PBEsol run on zinc blende phase of Al₀.₇₅Sc₀.₂₅N with 2.08% of the cations and 2.08% of the N atoms removed to form compensating vacancies, no applied stress, one SQS realization with cell contents Al₃₅Sc₁₂N₄₇ (remark: not checked against measurements) finished: total energy relative to the wurtzite structure = 118.2 meV per formula unit
HISS + transition-state theory with r2SCAN prefactors run on hydrogen interstitial (H_i) in a-In-W-Zn-O with In:W:Zn = 3:1:2, 155-atom supercell, sample 5 (remark: a learned potential made the glass; the activation energy is too high, to judge by measurements on In-Ga-Zn oxides) finished: log₁₀ D_eff (cm² s⁻¹) at 100 °C, accounting for trapping in charge state -1, with the Fermi level at the conduction-band minimum = -41.6, log₁₀ D_eff (cm² s⁻¹) at 200 °C, accounting for trapping in charge state -1, with the Fermi level at the conduction-band minimum = -33.0, log₁₀ D_eff (cm² s⁻¹) at 300 °C, accounting for trapping in charge state -1, with the Fermi level at the conduction-band minimum = -27.4, log₁₀ D_eff (cm² s⁻¹) at 400 °C, accounting for trapping in charge state -1, with the Fermi level at the conduction-band minimum = -23.4
LDA run on wurtzite AlN co-doped with Ga (8.33% of cation sites) and Lu (8.33% of cation sites), cell relaxed to zero stress, single Al₄₀Ga₄Lu₄N₄₈ SQS, all units switched together via the layered hexagonal phase (remark: the same calculation in r2SCAN+rVV10 missed its lab check; real films switch at far lower fields) finished: Ec,int from the path's maximum slope, forward direction = 26.9 MV/cm, intrinsic Ec from the steepest slope of the path (backward) = 26.9 MV/cm
r²SCAN run on o-Hf₀.₅Zr₀.₅O₂ layer with a TiN(111) electrode on each side, Ti atom (bonded to 4 N at 2.02 to 2.11 Å and 1 O at 2.11 Å; 3.0 Å from the defect's centre; in the electrode's outer plane that the polarization points towards) at a Ti vacancy (in the electrode's outer plane that the polarization points towards) in a stack (remark: one small model of the interface; atoms move off their sites; the stack's own moments are left out) finished: net atomic charge of Ti from Bader analysis of the ground state = 1.48 e
r²SCAN run on amorphous mixed oxide of indium, gallium and zinc in the atomic proportions 1:3:6, O atom (bonded to 1 Ga and 3 Zn; 2.71 Å from the defect) at an O vacancy holding one H (charge -1; as H on metal; the missing O was bonded to 1 Ga and 3 Zn; nearest metals Ga at 1.8 Å, Zn at 2.0 Å, Zn at 2.0 Å, Zn at 2.6 Å and In at 3.3 Å) (remark: not checked against measurements; a learned potential made the glass; it may ionize in a larger cell; metals trap two of the electrons, and in HSE06 such forms are almost never as stable as charge +1; without the cell's charged background, about 0.2 eV higher per unit of positive charge; with the core hole its sign may differ) finished: O 1s XPS binding energy shift (initial-state approximation) referenced to the mean of all O sites in the defect-free film = 0.63 eV, initial-state oxygen 1s core-electron binding energy minus that of the same atom without the defect = 0.33 eV
r²SCAN run on amorphous In-Ga oxide (In:Ga = 3:1), O atom (bonded to 3 In; 3.45 Å from the defect) at an O vacancy holding one H (charge -1; as H on metal; the missing O was bonded to 3 In and 1 Ga; nearest metals In at 1.9 Å, In at 2.0 Å, Ga at 2.1 Å, In at 2.7 Å and Ga at 3.7 Å) (remark: not checked against measurements; a learned potential made the glass; it may ionize in a larger cell; metals trap two of the electrons, and in HSE06 such forms are almost never as stable as charge +1; without the cell's charged background, about 0.2 eV higher per unit of positive charge; with the core hole its sign may differ) finished: O 1s XPS binding energy shift (initial-state approximation) referenced to the mean of all O sites in the defect-free film = -0.14 eV, initial-state oxygen 1s core-electron binding energy minus that of the same atom without the defect = 0.14 eV
HSE06 run on gallium on the hafnium site near the interface of a-HfO₂ on a-In₃GaZn₂O₈, 0.1 Å from interface 1 in a-In₃GaZn₂O₈, coordinated by 6 O (remark: one site in one model; a metastable level; the glass itself may hold the carrier; this method missed its lab check; includes rebonding) finished: vertical charge transition level above the VBM of amorphous In₃GaZn₂O₈ (charge 0 → -1) = 2.71 eV, relaxation energy after the vertical transition from charge 0 to -1 = 1.78 eV, mass-weighted displacement ΔQ between charge states 0 and -1 = 8.9 amu^½ Å
HSE06 ΔSCF on r2SCAN geometries run on hexagonal La₂O₃, pair made of H at an interstitial site and a Si-for-La substitution, charge 0, atom: O with 1 Si at 1.65 Å and 3 La at 2.67 to 2.75 Å, 1.6 Å from the defect (remark: such values missed their lab check) finished: O 1s XPS chemical shift vs. the equivalent site in the defect-free crystal = 1.21 eV, O 1s core-level shift with respect to the site-averaged pristine bulk value = 1.34 eV
r2SCAN+rVV10 run on (Mg, Si) co-doped layered hexagonal AlN with 16.7% Mg and 16.7% Si on the cation sites, layers held flat, epitaxial constraint: wurtzite-phase (0001), biaxial strain -1%, single quasirandom configuration, Al₃₂Mg₈Si₈N₄₈ (remark: the same calculation in HSE06 missed its lab check) finished: computed electronic band gap (counting any defect levels) = 3.61 eV
rev-vdW-DF2 run on cyclo[C(CH₂CH)CHCHCHCH]* on Ir(100) finished: smallest bond length between C of the adsorbate and Ir of the surface = 2.09 Å, r_max(C–C), adsorbate-internal bonds = 1.52 Å
rev-vdW-DF2 run on reaction RhCl(CO)2* + Si* → Rh(CO)2* + SiCl* on Si-terminated MnP-type RhSi(011) (axes b < a < c) precovered with 12.6 Si per nm², 1.58 nm² of surface per periodic cell (remark: this method missed its lab check on clean surfaces' barriers; the search may have missed a lower arrangement of the layer) finished: ΔEa,app (covered − clean), with gas-phase reference states = 0.59 eV
ωB97M-V/SMD//B3LYP-D4 run on the aqueous reaction NH2OH + SiH3(GeH3) → SiH3(ONH2) + GeH4, undissociated molecules at 1 mol/L in pure water, no explicit solvent (remark: checked against only a few measurements) finished: Gibbs free energy change for the reaction at 25 °C = -58.5 kJ mol⁻¹, ΔE_elec of reaction = -55.0 kJ mol⁻¹